| Crystal | Theory | Remark | Result |
|---|---|---|---|
| amorphous Si1O0.44N1.04 on GaN | r²SCAN with hybrid band edges | a learned potential made the glass; this method failed a lab check: barrier for electrons | electron injection barrier 2.56 eV |
| cubic Ca(111) on top of hexagonal Al5C3N(0001) | r²SCAN+rVV10 with HSE06 band edges | this method failed a lab check: a barrier's change between two metals on one substrate | n-type Schottky barrier 0.190 eV; p-type Schottky barrier 2.11 eV |
| Ag(111)–X2 oxyorthosilicate-type Y2SiO5(−111) interface | r²SCAN+rVV10 with HSE06 band edges | - | n-type Schottky barrier 3.26 eV |
| monoclinic TaTe2(20-1) deposited on monoclinic Ta2O5(100) | r²SCAN+rVV10 | - | d_min (film–substrate) 3.19 angstrom; interfacial dipole -0.147 eV |